Computed values

Within r2SCAN with HSE06 band edges, ScSi deposited on InAlAs2 (001) (remark: this method failed a lab check: a barrier's change between two contacts on one III–V crystal; this method failed a lab check: a barrier's change between two nitrides or other such compounds on Si or Ge) is found to have a Schottky barrier height for electrons of 0.27 eV and a Schottky barrier height for holes of 1.09 eV.
Pd2Si deposited on BP (110) was studied in r2SCAN with HSE06 band edges (remark: this method failed a lab check: a barrier's change between two contacts on one III–V crystal; this method failed a lab check: a barrier's change between two nitrides or other such compounds on Si or Ge), where its Schottky barrier height for electrons equals 1.27 eV and its Schottky barrier height for holes equals 0.67 eV.
(0001)-oriented Y3Si5 contact on (111)-oriented silicon, with carbon substituted for silicon at the interface (1.3×10¹⁴ cm⁻²) was studied in HSE06 (remark: another sort of site lies lower; an idealized interface; the same calculation in r2SCAN failed its lab check), where its barrier height for electrons (Φ_B,n) equals 0.22 eV and its valence-band Schottky barrier equals 0.93 eV.
Within HSE06, the TaSi2/Si interface with TaSi2(10-10) ∥ Si(001) (remark: an idealized interface; the same calculation in r2SCAN failed its lab check) is found to have a barrier height for electrons (Φ_B,n) of 0.58 eV and a valence-band Schottky barrier of 0.57 eV.